First-principles data

## otherwise clean Si(001)-2×1, reaction SiHCl* → SiCl* + H* (decomposition of an adsorbed fragment; the group's H moves to a surface Si atom that is two bonds from its site) bridging the two atoms of one dimer (Si and Si), 2.36 nm² cell
r2SCAN+rVV10 results
remark: this method missed its lab check on barriers; the path was followed in a higher electronic state
energy barrier: 1.00 eV
reverse reaction barrier: 1.08 eV

## amorphous SiO2 with a surface OH density of 4.1 nm⁻², etch step (*O)2SiF2 + H2O(g) + H2O(g) → (*O)SiF2(OH) + *OH + H2O(g) (H2O breaking the Si-O back bond, with a second H2O as the proton's relay; once the site has reacted with 1 HF), at the silicon atom that originally has 1.57 and 1.58 Å Si-F bonds and 1.60 and 1.61 Å Si-O bonds, losing the 1.61 Å bond, 1.45 nm² per cell
HSE06-D3(BJ)//r2SCAN+rVV10 results
remark: r2SCAN+rVV10 missed its lab check on barriers; one patch of a glass that a learned potential made; one site of one small amorphous model; the surface is metastable, as it has a lower form
E_act (adsorbed reactants → TS): 0.98 eV
TS energy relative to isolated reactants: -0.40 eV
effective barrier (largest energy rise from an earlier to a later state along the pathway, including desorption): 0.98 eV